[r2SCAN meta-GGA] Pd3Cu5 in Cmmm: mean density of states in a window of roughly ±0.4 eV centred on EF = 0.454 states/eV per atom
[HSE06 hybrid DFT] SrPtNiGa2 in P4/nmm, neutral Ni-on-Ga antisite (4-fold site), 30-atom cell: mean density of states in a window of roughly ±0.4 eV centred on EF = 0.408 states/eV per atom
[SG4] ZrCoSi (zirconium cobalt silicide) in Pnma: mean density of states in a window of roughly ±0.4 eV centred on EF = 0.713 states/eV per atom
[HSE03] Y8Si5As in I-4: mean density of states in a window of roughly ±0.4 eV centred on EF = 0.558 states/eV per atom
[GGA-PBEsol] ZrTaNbN (zirconium tantalum niobium nitride) in P4mm: mean density of states in a window of roughly ±0.4 eV centred on EF = 0.690 states/eV per atom
[r2SCAN meta-GGA] ZrAuInSn in Pmmm, neutral Zr vacancy, 32-atom cell: mean density of states in a window of roughly ±0.4 eV centred on EF = 0.393 states/eV per atom
[r2SCAN meta-GGA] Ag6Zn6Sn in C2/m, Cd substituting for Ag (site 3 of 3), 1 in 12 (remark: doubtful: the cells may differ in a second way, such as a distortion that only some of them made, so their differences needn't come from the stated change): mean density of states in a window of roughly ±0.4 eV centred on EF = 0.235 states/eV per atom
[r2SCAN+rVV10] Cu3Au-type CrPt3, gold substituting for platinum, 1 of 24 replaced: mean density of states in a window of roughly ±0.4 eV centred on EF = 1.061 states/eV per atom, spin polarization near the Fermi level = 51.35 %, total magnetic moment per cell = 23.5 μB, highest spin moment of any atom = 3.157 μB
[optB88-vdW] Hf3ZrSe4Te4 in P3m1: mean density of states in a window of roughly ±0.4 eV centred on EF = 0.236 states/eV per atom
[r2SCAN meta-GGA] intermetallic Sc10Ga3Bi3 in P-62m, neutral bismuth vacancy, 32 atoms per supercell: mean density of states in a window of roughly ±0.4 eV centred on EF = 0.785 states/eV per atom
[PBEsol+SOC] Fe6GaGe (iron gallium germanide) in Fm-3m: mean density of states in a window of roughly ±0.4 eV centred on EF = 0.692 states/eV per atom, highest spin moment of any atom = 2.280 μB, maximum absolute m_orb over all atomic sites = 0.061 μB
[HSE06 hybrid DFT] intermetallic LaGa3 in C2/m, tin substituting for gallium (site 3 of 3), 1 of 24 replaced: mean density of states in a window of roughly ±0.4 eV centred on EF = 0.243 states/eV per atom
[r2SCAN+SOC] intermetallic Rh2CuAl in P4/mmm, neutral copper antisite on the rhodium site, 32 atoms per supercell: mean density of states in a window of roughly ±0.4 eV centred on EF = 0.744 states/eV per atom
[HISS+SOC] Nb2WCrC2 (niobium tungsten chromium carbide) in P4mm, neutral chromium vacancy, 24 atoms per supercell: mean density of states in a window of roughly ±0.4 eV centred on EF = 0.316 states/eV per atom
[r2SCAN-L] Ba2Au3Sn4As (barium gold tin arsenide) in P-4m2: mean density of states in a window of roughly ±0.4 eV centred on EF = 0.405 states/eV per atom
[GGA-PBEsol] intermetallic Ca3PtZn3 in P-1, copper substituting for zinc (9-fold site), 1 of 12 replaced: mean density of states in a window of roughly ±0.4 eV centred on EF = 0.584 states/eV per atom
[vdW-DF-cx] intermetallic Fe2CoNi5 in Pbam: mean density of states in a window of roughly ±0.4 eV centred on EF = 0.829 states/eV per atom, spin polarization near the Fermi level = -52.63 %, highest spin moment of any atom = 2.822 μB
[r2SCAN+D3(BJ)-ATM] Nb2W2S5Se3 in Pm, phosphorus substituting for selenium (site 1 of 3), 1 of 6 replaced: mean density of states in a window of roughly ±0.4 eV centred on EF = 0.471 states/eV per atom
[AM05] NbW3CN3 in P-6m2, molybdenum substituting for tungsten, 1 of 9 replaced: mean density of states in a window of roughly ±0.4 eV centred on EF = 0.350 states/eV per atom
[r2SCAN-L] Hf2NbVN4 (hafnium niobium vanadium nitride) in P3m1, oxygen substituting for nitrogen (next to 3 Nb and 3 V), 1 of 16 replaced: mean density of states in a window of roughly ±0.4 eV centred on EF = 0.402 states/eV per atom
[GGA-PBEsol] A15 Ta3Au in Pm-3n, Sn substituting for Au, 1 in 16: mean density of states in a window of roughly ±0.4 eV centred on EF = 1.075 states/eV per atom
[GGA-PBEsol] intermetallic AgCuGa in P-6m2: mean density of states in a window of roughly ±0.4 eV centred on EF = 0.285 states/eV per atom
[optPBE-vdW] intermetallic Sc5IrZn4 in P4/mmm, lutetium substituting for scandium (site 1 of 3), 1 of 20 replaced: mean density of states in a window of roughly ±0.4 eV centred on EF = 0.755 states/eV per atom
[HSE06 hybrid DFT] ScNbB3 (scandium niobium boride) in Cmcm, neutral boron vacancy (site 1 of 3), 50 atoms per supercell: mean density of states in a window of roughly ±0.4 eV centred on EF = 0.254 states/eV per atom